Formula  Symmetry  Method  Result
Ti₅B₂As  I4/mcm, no. 140  r2SCAN meta-GGA  states at the Fermi level per eV per atom of its element (Ti 3d) 1.22; states at the Fermi level per eV per atom of its element (B 2p) 0.12; states at the Fermi level per eV per atom of its element (As 4s) 0.011; states at the Fermi level per eV per atom of its element (As 4p) 0.058
YNiC  P4₂/mmc, no. 131  r2SCAN meta-GGA  absorption of a small sphere in water (400 to 700 nm) 19 μm²/μm³; absorption of a small sphere in water (700 to 1350 nm) 6.9 μm²/μm³
TiMoRh6  P4/mmm  r2SCAN meta-GGA  mean interband ε2 from 800 to 2500 nm 56
Sc₃Zr₃FeSb₂  P-62m, no. 189  r2SCAN meta-GGA  permittivity at 633 nm (ε1) 2.1; permittivity at 633 nm (ε2) 18
TlSrPuBr6  P-31c  r²SCAN+U  volume 40 Å³/atom
K₃Fe₂Br₈  P-1, no. 2  r²SCAN+U+rVV10  electrons per atom (filled shells, K 3p) 6.0; band centre from the Fermi level (filled shells, K 3p) -13.27 eV; electrons per atom (filled shells, Fe 3d) 6.1; band centre from the Fermi level (filled shells, Fe 3d) -5.39 eV; electrons per atom (filled shells, Br 4p) 5.6; band centre from the Fermi level (filled shells, Br 4p) -2.41 eV
NiVO(PO4)2  Pnma  r²SCAN+U  nearest neighbours (P–O) 1.51 Å; nearest neighbours (V–O) 1.64 Å; nearest neighbours (Ni–O) 1.98 Å
Ba2ZnV2O8  P21/c  r2SCAN meta-GGA  field gradient Vzz (Zn) 2.69 ×10²¹ V/m²; field gradient's asymmetry (Zn) 0.73; quadrupole coupling size (Zn) 7.93 MHz; highest NQR line (Zn) 2.19 MHz